DFT results

[r2SCAN+rVV10] rhombohedral K₃SbSe₄ (R3c, No. 161), temperature: 30: lattice thermal conductivity along the c axis at 30 K (BTE, r2SCAN) = 3.60 W m-1 K-1